Computed values

We ran optB88-vdW//rev-vdW-DF2 on the conversion of adsorbed CHNC(CH3)NC and adsorbed oxygen into adsorbed CNC(CH3)NC and adsorbed OH on Ru(10-15) (remark: not checked against measurements) and found that its energy change of the surface reaction, each species adsorbed on its own is -0.06 eV.

When the etch step (*Si)SiH3 + *Si-H → *Si-*Si + SiH4(g), where the two that stay were already bonded before the step (SiH4 leaving, with a neighbour's H; once the site has reacted with 2 H2) on Si(100)-(2×1), with one H on each dimer atom (1.18 nm² cell) is calculated with r2SCAN+rVV10 (remark: not checked against measurements), the reaction energy to separated products at the most favorable site found is 1.63 eV and the ΔE to the adsorbed final state, prior to desorption is 1.73 eV.

We ran rev-vdW-DF2 on the elementary step HCN* → CH* + N* on the Al-terminated (110) surface of γ-TiAl (remark: not checked against measurements) and found that its energy change of the surface reaction, each species adsorbed on its own is -1.24 eV.

When AlF* + * → Al* + F* on Mo(111), with * a surface site is calculated with optB88-vdW//rev-vdW-DF2 (remark: this method puts whole depositions too far uphill), the energy change of the surface reaction, each species adsorbed on its own is 0.18 eV.

We ran RPBE//r2SCAN+rVV10 on the reaction Mg (adatom) + Ga (top layer) → Mg (top layer) + Ga (adatom) (an adatom's exchange into the top layer) on clean (110) surface of GaP (1.25 nm² surface cell) (remark: not checked against measurements) and found that its ΔE_rxn is 0.21 eV and its energy of reaction to the product, lowest-energy site found is -0.36 eV.

When the decomposition HCHO* → HCO* + H* over Si-terminated PtSi(011), indexed with b < a < c is calculated with rev-vdW-DF2 (remark: not checked against measurements), the energy change of the surface reaction, each species adsorbed on its own is 0.49 eV.

We ran r2SCAN+rVV10 on the reaction SiMe3(OMe) → C4H11OSi* + H* (by C-H scission, on the surface's metal atoms; SiMe3(OMe) = methoxytrimethylsilane) on bare TiN(100) slab (1.16 nm² supercell) (remark: not checked against measurements) and found that its adsorbed-product state energy with respect to the isolated reactants is -0.73 eV.

When the dissociation of Al(N(CH3)2)I* into Al(N(CH3)2)* and I* on Al/Sc-terminated Al3Sc(111) is calculated with rev-vdW-DF2 (remark: this method puts whole depositions too far uphill), the energy change of the surface reaction, each species adsorbed on its own is 0.12 eV.

We ran r2SCAN+rVV10//rev-vdW-DF2 on the reaction Ru(C6H6)* → Ru* + C6H6* on Ru/Si-terminated CsCl-type RuSi(110) (remark: this method puts whole depositions too far uphill) and found that its energy change of the surface reaction, each species adsorbed on its own is 1.66 eV.

We ran RPBE//rev-vdW-DF2 on the dissociation of adsorbed Hf(N(CH3)2)(NH) into adsorbed Hf(NH) and adsorbed N(CH3)2 on Hf/N-terminated HfN(100) (remark: this method puts whole depositions too far uphill; the program warned about an electronic state) and found that its energy change of the surface reaction, each species adsorbed on its own is 0.83 eV.

When the reaction Ga (adatom) + Ge (top layer) → Ga (top layer) + Ge (adatom) (an adatom's exchange into the top layer) on 2×1-reconstructed clean Ge(001) (2.56 nm² surface cell) is calculated with r2SCAN+rVV10 (remark: not checked against measurements), the ΔE_rxn is 0.36 eV.

When the reaction MoCp2H2 → MoH(C5H5)2* + H* (MoCp2H2 = bis(cyclopentadienyl)dihydridomolybdenum) at a full inhibitor layer of bis(dimethylamino)dimethylsilane (bound by SiMe2(NMe2)2 → SiC4H12N* + C2H6N*; 1.3 per nm²) on bare W(110) surface (1.48 nm² supercell) is calculated with r2SCAN+rVV10 (remark: not checked against measurements; the inhibitors move aside, over an unknown barrier), the adsorbed-product state energy with respect to the isolated reactants is 0.30 eV.

When Al(CH3)Cl2(a) → AlCl2(a) + CH3(a) at the Al-terminated Al3Ta(110) surface is calculated with rev-vdW-DF2 (remark: this method puts whole depositions too far uphill), the energy change of the surface reaction, each species adsorbed on its own is 0.65 eV.

We ran HSE06-D3(BJ)//r2SCAN+rVV10 on the reaction O-[C4H12NSi]* + HfCl4 → O-HfCl3* + [C4H12NSi]Cl at a full inhibitor layer of bis(dimethylamino)dimethylsilane (bound by SiMe2(NMe2)2 + H* → SiC4H12N* + C2H7N; 3.1 per nm²), less one molecule per cell, on amorphous Ta2O5 with 4.7 OH per nm² (1.27 nm² cell) (remark: not checked against measurements; one patch of a glass that a learned potential made; other bonds change too; the slab has a lower form) and found that its overall energy change of reaction from isolated reactants to isolated products is -0.82 eV.

When the elementary step Si(CH3)(CHCH2)* + * → SiCHCH2* + CH3* on Cu(111) is calculated with optB88-vdW//rev-vdW-DF2 (remark: not checked against measurements), the energy change of the surface reaction, each species adsorbed on its own is 0.90 eV.

When the reaction Ir(acac)(CO)* → Ir(acac)* + CO* on Si-terminated IrSi(011) (axes b < a < c) (acac: acetylacetonate) is calculated with rev-vdW-DF2 (remark: this method puts whole depositions too far uphill), the energy change of the surface reaction, each species adsorbed on its own is 1.07 eV.

We ran ωB97M-V//r2SCAN+rVV10 on the reaction N-H* + MoO2Cl2 → N-MoO2Cl* + HCl at a full inhibitor layer of 1,2-ethanedithiol (bound by ethanedithiol + NH2* → C2H5S2* + NH3; 3.4 per nm²), less one molecule per cell, on a-Si3N4 with an areal density of 4.3 per nm² for NH2 and 4.3 per nm² for NH (1.16 nm² supercell) (remark: not checked against measurements; its edge-sharing tetrahedra may be unusually reactive; one patch of a glass that a learned potential made; the reference layer relaxed to a lower form; the slab has a lower form) and found that its adsorbed-product state energy with respect to the isolated reactants is -0.48 eV and its overall energy change of reaction from isolated reactants to isolated products is -0.16 eV.

When the reaction CH* → C* + H* on Si-terminated TiSi(210) (axes b < c < a) is calculated with r2SCAN+rVV10//rev-vdW-DF2 (remark: not checked against measurements; the surface itself rearranges), the energy change of the surface reaction, each species adsorbed on its own is 0.90 eV.

When the reaction MoI4* + SiH3* → MoI3* + SiH3I* on Si-terminated hexagonal MoSi2(10-11) is calculated with RPBE//rev-vdW-DF2 (remark: this method puts whole depositions too far uphill; the surface itself rearranges), the energy change of the surface reaction, each species adsorbed on its own is 0.23 eV.

We ran r2SCAN on r2SCAN+rVV10 geometries on the reaction Si-O + H2 → Si-H + H-O of one molecule with one Si-O bond in amorphous silicon oxycarbide with 9% C and no H (modelled as Si42C10O64) (at one 1.61 Å bond picked as typical, with the attacked Si bonded to 4 O, and the leaving O to 2 Si at an angle of 129° to the bond) (remark: the same calculation in r2SCAN+rVV10 missed its lab check on reaction energies; the glass is a bond-switching model; the attacked bond doesn't fully break) and found that its reaction energy relative to the gas-phase molecule and the pristine glass (negative = exothermic) is 1.56 eV.

We ran rev-vdW-DF2 on the reaction Mo(NH2)F2* → Mo(NH2)F* + F* on Mo/N-terminated β-Mo2N(001) (remark: this method puts whole depositions too far uphill) and found that its energy change of the surface reaction, each species adsorbed on its own is 0.06 eV.

We ran optB88-vdW//rev-vdW-DF2 on the reaction CH2CH(CH2)O* → CH2CHCH2* + O* on Ir(211) (remark: not checked against measurements) and found that its energy change of the surface reaction, each species adsorbed on its own is -1.43 eV.

When the dissociation of adsorbed Ta(NH)Cl2 to adsorbed TaCl2 and NH on N-terminated ε-TaN(10-11) is calculated with RPBE//rev-vdW-DF2 (remark: this method puts whole depositions too far uphill), the energy change of the surface reaction, each species adsorbed on its own is 0.40 eV.

We ran r2SCAN+rVV10//rev-vdW-DF2 on the surface dissociation step CNH2* + * → CNH* + H* on Al/Rh-terminated RhAl(110) (remark: not checked against measurements) and found that its energy change of the surface reaction, each species adsorbed on its own is -0.16 eV.